DFT results

According to revPBE, uranium diboride (P6/mmm) has a m_spin(U) of 0.00 μB. According to BEEF-vdW, alpha-uranium disilicide has a m_spin(U) of 2.04 μB. Measurements on UN (Fm-3m) find an ordered moment of 0.75 μB (for U). At the HSE06+D3 level, uranium nitride (Fm3̄m) shows a m_spin(U) of 1.71 μB. According to PBE+D3, uranium trisilicide (Pm3̄m) has a m_spin(U) of 0.00 μB. When UAs2 (P4/nmm) is measured, the ordered moment is 1.6 μB (for U, 4.2 K). According to HSE06+D3, UAs2 (P4/nmm) has a m_spin(U) of 1.87 μB. At the HSE06 level, UAl3 (Pm-3m) shows a m_spin(U) of 2.42 μB. According to BEEF-vdW, uranium tetraboride (P4/mbm) has a m_spin(U) of 1.49 μB. According to r2SCANh, UO (Fm-3m) has a m_spin(U) of 1.79 μB.